formula & space group & case & method & remark & result \\
\hline
gallium(III) nitride & - & (F_N–Mn_Ga) defect complex, charge +2, spin 2, about Cs symmetry, nucleus: Ga with 4 N at 1.93 to 1.97 Å, 3.02 Å from the atom with the most spin, mean of 2 alike & r2SCAN on HSE06 geometries & - & e²qQ/h for ⁶⁹Ga 9.53 MHz; Voronoi spin population of the atom 0.012 electrons \\
surface step Mo(CO)₆* → Mo(CO)₅* + CO* on Si-terminated tetragonal MoSi₂(112) with a preadsorbed Mo coverage of 19.4 nm⁻² & - & supercell area of 1.65 nm² & optB88-vdW//rev-vdW-DF2 & the same calculation in rev-vdW-DF2 missed its lab check on clean surfaces' barriers; an adsorbed state may be short-lived; only an estimate, as no saddle converged & Ea from the adsorbed reactant 0.01 eV \\
O vacancy near the interface of an Al₂O₃ and SiO₂ bilayer on Si(001), Al₂O₃ outermost & - & depth 0.0 Å in a-SiO₂ from interface 4, the lower face of Si(001), with 2 Si nearest neighbours & HISS & one site in one model; shallow levels aren't counted & charge state stable for all Fermi levels in the Si band gap 0.00 e \\
amorphous multicomponent oxide with In, Ga and Zn cations in a mole ratio of 1:3:6 & - & O atom (bonded to 4 Zn; 3.69 Å from the defect) at an O vacancy (charge +2; the missing O was bonded to 1 Ga and 2 Zn; nearest metals Zn at 1.8 Å, Ga at 2.4 Å, Zn at 2.5 Å, Zn at 2.7 Å and Ga at 2.8 Å) & DFT (r2SCAN) & not checked against measurements; a learned potential made the glass; includes a lasting rearrangement of the glass; without the cell's charged background, about 0.2 eV higher per unit of positive charge; with the core hole its sign may differ & O 1s BE shift (initial state only) vs. mean O BE of the defect-free film 0.31 eV; initial-state O 1s core-level shift (CLS) from the same atom's binding energy in the pristine structure -0.20 eV \\
indium interstitial near the heterointerface of an amorphous Al₂O₃ film on amorphous InGa₃Zn₂O₈ & - & 5.7 Å into the amorphous InGa3Zn2O8 from interface 2, bonded to 6 O at charge +3, bonded to 1 In + 3 O at charge +1 & hybrid DFT (HSE06) & one site in one model; a metastable level; the glass itself may hold the carrier; this method missed its lab check & +2/+1 trap level above the valence band edge of amorphous InGa₃Zn₂O₈ 2.46 eV; EC − Et (+2/+1, a-InGa₃Zn₂O₈) 0.40 eV; +2/+1 trap level above the valence band edge of amorphous Al₂O₃ 2.05 eV; EC − Et (+2/+1, a-Al₂O₃) 3.38 eV \\
amorphous Hf0.5Zr0.5O2 on amorphous SiO2 & - & Hf atom (bonded to 1 H at 1.80 Å and 5 O at 2.04 to 2.27 Å; bonded to the added H; 1.0 Å into the amorphous Hf0.5Zr0.5O2 from the interface) at interstitial H (charge -1; 0.5 Å into the amorphous SiO2 from the interface) in a stack & PBEsol ΔSCF on HSE06 geometries & atoms' shifts narrowly missed their lab check; one small model of the interface; includes a wider rearrangement of the stack; the frozen core made Hf's shifts 21% too large in test molecules & ΔEB(Hf 4f) referenced to the average line position inside the a-Hf₀.₅Zr₀.₅O₂ layer without the defect -0.21 eV; initial-state part of ΔEB(Hf 4f) w.r.t. the mean EB of interior sites in amorphous Hf₀.₅Zr₀.₅O₂ with the defect absent -0.34 eV; final-state shift ΔEFS(Hf 4f) vs. the mean line inside a-Hf₀.₅Zr₀.₅O₂ without the defect 0.13 eV \\
amorphous indium zinc oxide with an atomic In:Zn ratio of 1:1 & - & O atom (bonded to 3 In and 1 Zn; 2.63 Å from the defect) at interstitial H (charge -1; as a hydroxyl; nearest metals In at 2.5 Å, In at 2.5 Å, In at 2.7 Å, Zn at 2.8 Å and In at 2.9 Å) & LAK on r2SCAN geometries & such values missed their lab check; a learned potential made the glass; it may ionize in a larger cell; metals trap two of the electrons, and in HSE06 such forms are almost never as stable as charge +1 & ¹⁷O NMR quadrupolar coupling parameter C_Q 1.99 MHz \\
amorphous indium zinc oxide with an atomic In:Zn ratio of 1:3 & - & Zn atom (bonded to 4 O and 1 H; to 4 O without the defect; 1.93 Å from the defect) at interstitial H (charge -1; as H on metal; nearest metals Zn at 1.6 Å, Zn at 1.9 Å, In at 2.2 Å, Zn at 3.0 Å and Zn at 3.1 Å) & HSE06 on r2SCAN geometries & such values missed their lab check; a learned potential made the glass; usually not the lowest form at this charge & ⁶⁷Zn C_Q 24.0 MHz \\
hawleyite (cadmium(II) sulfide) & - & Pdᵢ & hybrid DFT (HSE06) & a lower state may be missing; less sure for a partly filled d or f shell; this method missed its lab check & (+/0) CTL above the VBM 0.94 eV; (+/0) CTL below the CBM 1.17 eV \\
SiH₂I₂ adsorbed on Si-terminated CoSi₂(111) precovered with 0.7 iPr-dad per nm² & - & 1.49 nm² cell, iPr-dad: 1,4-diisopropyl-1,4-diazabutadiene & rev-vdW-DF2 & - & I–Si bond distance in the adsorbate 2.46 angstrom; Si–H bond distance in the adsorbate 1.49 angstrom \\
zinc(II) oxide & - & (N_O–Na_Zn) defect complex, charge -1, spin 1/2, about C3v symmetry, nucleus: O with 4 Zn at 1.96 to 1.99 Å, 3.29 Å from the atom with the most spin, mean of 6 alike & r2SCAN on HSE06 geometries & - & e²qQ/h for ¹⁷O -0.37 MHz; Voronoi spin population of the atom -0.001 electrons \\
C-type yttrium(III) oxide & - & fluorine–vacancy pair moving on the oxygen sublattice, path: the lowest for long-range travel, charge +3 & DFT-PBEsol & the pair may not be bound; a rival form or path lies close; not checked against measurements & migration volume (positive if pressure raises the barrier) 2.8 Å³; strain derivative of the migration barrier for biaxial strain in the (001) plane (tensile positive), minimum over orientations -116 meV/%; strain derivative of the migration barrier for biaxial strain in the (001) plane (tensile positive), maximum over orientations 46 meV/%; minimum strain derivative of the migration barrier over orientations, uniaxial stress along [110] (tensile strain positive) -56 meV/%; largest (most positive) strain coefficient of the migration energy among orientations, under uniaxial tension along [110] 22 meV/% \\
H* on Si-terminated TaSi₂(101̄2) pre-covered with 11.8 Si nm⁻² & - & supercell area of 1.53 nm² & r2SCAN+rVV10//rev-vdW-DF2 & the same calculation in rev-vdW-DF2 missed its lab check on clean surfaces & reaction energy of formation from gaseous H₂ -0.69 eV; adsorption energy penalty vs. the clean surface (positive = weaker binding) -0.23 eV \\
monoclinic hafnium dioxide & P2₁/c & (S_O–Y_Hf) defect complex, lowest-energy structure taken separately for each charge & DD-r2SCAN & not checked against measurements & lowest diagonal component of the elastic dipole tensor in its principal axes, for charge state +3 and a Fermi level at the valence band edge (positive if it swells the crystal) 16.3 eV; middle principal elastic dipole moment at charge +3, Fermi level at VBM (sign convention: positive expands the crystal) 21.8 eV; P1 in the +3 charge state for EF = Ev (elastic dipole principal values ordered P1 ≥ P2 ≥ P3, positive for dilatation of the crystal) 31.6 eV \\
single O atom inserted into amorphous Ti₆₀Ni₄₀ & - & mean of cells, lowest-energy site at occupancy 0.5, equilibrated with ideal spin-triplet O₂ gas & DFT (r2SCAN) & not checked against measurements; a learned potential made the glass & log10 of the gas pressure in bar at 25 °C -188.9; log10 of the gas pressure in bar at 100 °C -149.0; log10 of the gas pressure in bar at 400 °C -78.5 \\
amorphous multicomponent oxide with In, Ga and Zn cations in a mole ratio of 4:1:1 & - & O atom (bonded to 2 In and 2 Ga; 2.77 Å from the defect) at an O vacancy with one H 2.6 Å away (charge -1; as H on metal; the missing O was bonded to 3 In and 1 Zn; the metals nearest to the vacant site are Ga at 1.7 Å, In at 1.7 Å, In at 2.5 Å, In at 2.9 Å and Zn at 3.2 Å) & DFT (r2SCAN) & such values missed their lab check; a learned potential made the glass; metals trap two of the electrons, and in HSE06 such forms are almost never as stable as charge +1 & ¹⁷O NMR quadrupolar coupling parameter C_Q 2.78 MHz; EFG asymmetry parameter η 0.55 \\
amorphous Ga2O3 & - & O atom (bonded to 3 Ga at 1.83 to 1.98 Å), defect-free, quenched sample 6 & LAK on r2SCAN geometries & such values missed their lab check; a learned potential made the glass & ¹⁷O NMR quadrupolar coupling parameter C_Q 5.47 MHz \\
surface obtained by adding 21.8 F atoms per nm² to bare Al(111) & - & recoil ejection of AlF from the surface, whole AlF group kicked away from the surface along its normal, ligands shared with neighbours included, 3 Al-Al, 5 Al-F and 1 F-Al surface bonds, Al 1.01 Å below the topmost atom, 0.83 nm² slab cell at 0 K & r2SCAN molecular dynamics & this method missed its lab check on differences between elements' cohesive energies; it passes close to another atom; the threshold for a recoil of one of its atoms alone could be quite different & critical recoil energy for the Al to be ejected as AlF₃ 12.6 eV \\
C diffusion along the Cu(111)/Ta-terminated WC-type TaN(0001) coincidence interface & - & coincidence-site match of 4:3 surface cells, θ = 30°, TaN strain -0.6%, -0.6% & RPBE & the same calculation in r2SCAN missed its lab check; an idealized interface; some host atoms leave their sites in the lowest form & segregation energy from the energetically most favorable site in bulk copper (negative if exothermic) -2.04 eV \\
germanium & - & (Bi_Ge–C_Ge) defect complex, at the measured lattice, charge 0, spin 1/2, about C3v symmetry, nucleus: Bi with 1 C at 2.56 Å and 3 Ge at 2.71 to 2.72 Å, part of the defect, 2.56 Å from the atom with the most spin & r2SCAN on HSE06 geometries & - & Voronoi spin population of the atom 0.048 electrons \\
amorphous indium zinc oxide with an atomic In:Zn ratio of 1:2 & - & O atom (neighbours Zn at 1.97 Å (which has 4 O), Zn at 1.99 Å (4 O), In at 2.11 Å (5 O), In at 2.23 Å (6 O)), defect-free, melt-quenched sample 6, broadened by 1 eV, energy scale aligned to the experimental peak of ZnO & r2SCAN with a full core hole & such values missed their lab check; a learned potential made the glass & E_onset (O K-edge, σ = 0.25 Mb) 531.85 eV; centre of gravity of the oxygen K-edge X-ray absorption spectrum over 528–548 eV 538.46 eV; 1st peak energy in O K-XANES (of 4 peaks) 533.5 eV; O K-edge NEXAFS peak energy (2nd peak out of 4) 535.1 eV; O K-edge photoabsorption peak location (no. 3 of 4) 537.7 eV; photon energy of the 4th of 4 absorption maxima at the oxygen K edge 544.9 eV \\
Pd₂Al₃ & P3̄m1 & free-standing (101̄0) nanofilm (thickness 3 nm), 25 atomic layers thick, Al-terminated top and bottom, current in the [0001] direction at 300 K & RPBE on rescaled r2SCAN geometries & not checked against measurements & Sharvin conductance per unit width 13.3 G₀/nm; Sharvin conductance per unit cross section GSh/A 0.338 ×10¹⁵ S/m²; ballistic conductance per unit area relative to bulk 0.742; electrical conductivity normalized to the bulk value for the same constant relaxation time 0.689 \\
indium(III) phosphide & F4̄3m & ordered alloy with carbon at a site fraction x = 1/8 on the indium sublattice, charge-neutral In₇CP₈ cell with R3m symmetry, under [111] uniaxial tensile stress, remaining stresses zero & DFT (r2SCAN) & the cell distorts with no load, and only one orientation of that was followed & strain perpendicular to both the pulling direction and [11̄0] at 1% axial extension -0.2 %; strain perpendicular to both the pulling direction and [11̄0] at 2.5% axial extension -0.6 %; strain perpendicular to both the pulling direction and [11̄0] at 5% axial extension -1.0 %; strain perpendicular to both the pulling direction and [11̄0] at 7.5% axial extension -1.4 %; strain perpendicular to both the pulling direction and [11̄0] at 10% axial extension -1.6 %; strain perpendicular to both the pulling direction and [11̄0] at 12.5% axial extension -1.9 % \\
elemental silicon & - & S_Si, charge q = 0, n_def = 1×10²⁰ cm⁻³ & PBEsol (partly with r2SCAN force constants) + T-matrix and Boltzmann transport & the same calculation in r2SCAN missed its lab check; rough, as its electronic state depends on the k-points; the force constants are rough; sensitive to a small gap between the defect's levels & mean phonon relaxation rate due to defect scattering at 1 THz 0.95 ns⁻¹; mean phonon relaxation rate due to defect scattering at 1.5 THz 6.4 ns⁻¹; mean phonon relaxation rate due to defect scattering at 2 THz 34 ns⁻¹; mean phonon relaxation rate due to defect scattering at 3 THz 190 ns⁻¹; mean phonon relaxation rate due to defect scattering at 4 THz 100 ns⁻¹; mean phonon relaxation rate due to defect scattering at 6 THz 120 ns⁻¹ \\